Formula, Case, Theory, Remark, Result
amorphous 64SnO2-16.3Ga2O3-19.8ZnO (mol%), -, r²SCAN, a learned potential made the glass, static relative permittivity εr 14.456
a-Si40N40O20, "nitrogen-on-oxygen antisite, site mean, εF = ε_VBM, chemical potentials taken from the total energies of the N2 and O2 molecules", r²SCAN, the same calculation in HSE06 failed its lab check in oxides; a learned potential made the glass, E_f (q = +1) 4.93 eV; E_f (q = 0) 4.87 eV; E_f (q = -1) 5.73 eV
amorphous Si87Mg13 oxide, -, r²SCAN+rVV10, a learned potential made the glass; the cells have voids, high-frequency dielectric constant 2.22; total static dielectric constant 4.54
amorphous 59.4SiO2-14.3La2O3-26.3BaO (mol%), -, r²SCAN+rVV10, a learned potential made the glass, high-frequency dielectric constant 2.94; total static dielectric constant 11.3
amorphous In38Al23Si20Sn19 oxide, -, r²SCAN+rVV10, a learned potential made the glass, average Al Born effective charge Z* 2.87 e; average In Born effective charge Z* 3.27 e; average O Born effective charge Z* -1.95 e; average Si Born effective charge Z* 3.27 e; average Sn Born effective charge Z* 3.91 e
a-Ti33.33O66.67, rhenium dopant on a titanium site, HSE06, this method missed its lab check; a learned potential made the glass; only 2 of 6 sites gave a value, "std. dev. over sites, vertical level vs. VBM, +1 → 0 0.14 eV; std. dev. over sites, vertical level vs. VBM, -1 → 0 0.31 eV"
a-Ge7S55Te38, -, r²SCAN+rVV10, a learned potential made the glass; this method failed its lab check; its conductivities tend to be low, 100 K thermal conductivity by the Allen-Feldman (AF) method 0.131 W m-1 K-1; 150 K thermal conductivity by the Allen-Feldman (AF) method 0.138 W m-1 K-1; 200 K thermal conductivity by the Allen-Feldman (AF) method 0.141 W m-1 K-1; 250 K thermal conductivity by the Allen-Feldman (AF) method 0.143 W m-1 K-1; 400 K thermal conductivity by the Allen-Feldman (AF) method 0.145 W m-1 K-1; 500 K thermal conductivity by the Allen-Feldman (AF) method 0.145 W m-1 K-1
amorphous 57.8HfO2-26.6SiO2-9.2Lu2O3-6.4Al2O3 (mol%), -, r²SCAN+rVV10, a learned potential made the glass; this method failed its lab check; its conductivities tend to be low, Allen-Feldman thermal conductivity at 300 K 0.651 W m-1 K-1; thermal diffusivity at 300 K 0.286 mm²/s
amorphous Si37Hf34Al29 oxide, -, r²SCAN+rVV10, a learned potential made the glass, mass density (ρ) 4.941 g/cc; elastic modulus (E) 102.486 GPa; average cation coordination number 4.829; average bond length 1.877 Å; formation energy per atom -3.262 eV per atom
a-Si0.86Zr0.14O0.511N0.992, -, r²SCAN+rVV10, a learned potential made the glass, mass density (ρ) 3.320 g/cc; elastic modulus (E) 186.358 GPa; average cation coordination number 4.273; average bond length 1.799 Å; formation energy per atom -1.726 eV per atom
a-B25C75 (density 3.028 g/cm³), -, r²SCAN+rVV10, a learned potential made the glass; the glass is under strong stress; this method failed its lab check; its conductivities tend to be low, 600 K thermal conductivity by the Allen-Feldman (AF) method 3.24 W m-1 K-1
a-Si36.36N18.18O45.45, -, r²SCAN+rVV10, a learned potential made the glass; the cells have voids; this method failed its lab check; its conductivities tend to be low, 600 K thermal conductivity by the Allen-Feldman (AF) method 1.21 W m-1 K-1